{"compound": "trigonal Al₃La₆LiSe₁₄", "space_group": "P3", "method": "r²SCAN, static, by perturbation theory", "powder average of the second-order non-linear coefficient d at zero frequency [pm/V]": 4.26, "maximum static SHG coefficient for parallel polarizations [pm/V]": 6.65}
{"compound": "trigonal SnIF", "space_group": "P3m1", "method": "r²SCAN, static, by perturbation theory", "powder average of the second-order non-linear coefficient d at zero frequency [pm/V]": 31.93, "maximum static SHG coefficient for parallel polarizations [pm/V]": 63.12}
{"compound": "γ-Be₂BO₃F", "method": "r²SCAN, static, by perturbation theory", "powder average of the second-order non-linear coefficient d at zero frequency [pm/V]": 0.53, "maximum static SHG coefficient for parallel polarizations [pm/V]": 0.77}
{"compound": "orthorhombic KH₂PO₄", "space_group": "Fdd2", "method": "r²SCAN, static, by perturbation theory", "powder average of the second-order non-linear coefficient d at zero frequency [pm/V]": 0.35, "maximum static SHG coefficient for parallel polarizations [pm/V]": 0.57}
{"compound": "BaCdTiSe4", "space_group": "I-4", "method": "r²SCAN, static, by perturbation theory", "powder average of the second-order non-linear coefficient d at zero frequency [pm/V]": 49.27, "maximum static SHG coefficient for parallel polarizations [pm/V]": 67.31}
{"compound": "rhombohedral Ti₂MgCaO₆", "space_group": "R3", "method": "r²SCAN, static, by perturbation theory", "powder average of the second-order non-linear coefficient d at zero frequency [pm/V]": 11.93, "maximum static SHG coefficient for parallel polarizations [pm/V]": 21.94}
{"compound": "NaVO2(OH)2", "space_group": "Pc", "method": "r²SCAN, static, by perturbation theory", "powder average of the second-order non-linear coefficient d at zero frequency [pm/V]": 7.96, "maximum static SHG coefficient for parallel polarizations [pm/V]": 15.69}
{"compound": "hexagonal In₂SbP₃O₁₂", "space_group": "P6₃", "method": "r²SCAN, static, by perturbation theory", "powder average of the second-order non-linear coefficient d at zero frequency [pm/V]": 0.50, "maximum static SHG coefficient for parallel polarizations [pm/V]": 1.20}
{"compound": "AlSb", "method": "r²SCAN, static, by perturbation theory", "powder average of the second-order non-linear coefficient d at zero frequency [pm/V]": 53.40, "maximum static SHG coefficient for parallel polarizations [pm/V]": 72.96}
{"compound": "rhombohedral CaNH", "space_group": "R3m", "method": "r²SCAN, static, by perturbation theory", "powder average of the second-order non-linear coefficient d at zero frequency [pm/V]": 3.50, "maximum static SHG coefficient for parallel polarizations [pm/V]": 4.50}
{"compound": "monoclinic Li₇Ge₂VO₁₀", "space_group": "Cm", "method": "r²SCAN, static, by perturbation theory", "powder average of the second-order non-linear coefficient d at zero frequency [pm/V]": 0.66, "maximum static SHG coefficient for parallel polarizations [pm/V]": 0.91}
{"compound": "monoclinic CaBeC₂O₆", "space_group": "C2", "method": "r²SCAN, static, by perturbation theory", "powder average of the second-order non-linear coefficient d at zero frequency [pm/V]": 1.60, "maximum static SHG coefficient for parallel polarizations [pm/V]": 2.47}